Simulation summary

Within r2SCAN+rVV10, BAs (space group No. 166) is found to have a bulk modulus K of 136 GPa. Measurements on BAs (cubic, F-43m) find a bulk modulus of 142 GPa (single crystal).

RbLa7Sb4Te4 (space group No. 166) was studied in r2SCAN+rVV10, where its bulk modulus K equals 47 GPa.

CsDyMgSe3 (space group No. 63) was studied in r2SCAN+rVV10, where its bulk modulus K equals 27 GPa.

Within r2SCAN+U, Fe4B6O13 (space group No. 121) is found to have a bulk modulus K of 191 GPa.

Within r2SCAN, LiCuP2N4 (space group No. 7) is found to have a bulk modulus K of 178 GPa.

Ba4Zn2O (space group No. 129) was studied in r2SCAN, where its bulk modulus K equals 23 GPa.

Within r2SCAN, Sn9Bi6OSe2 (space group No. 8) is found to have a bulk modulus K of 27 GPa.

Within r2SCAN+rVV10, MgPtTe (space group No. 216) is found to have a bulk modulus K of 102 GPa.

Within r2SCAN, Cd2AlTaO6 (space group No. 148) is found to have a bulk modulus K of 209 GPa.

Tc3Co (space group No. 59) was studied in r2SCAN, where its bulk modulus K equals 294 GPa.

Mn3Si (space group No. 225) was studied in r2SCAN, where its bulk modulus K equals 194 GPa.

Within r2SCAN, YHf2Zr10C8O8 (space group R-3m) is found to have a bulk modulus K of 138 GPa.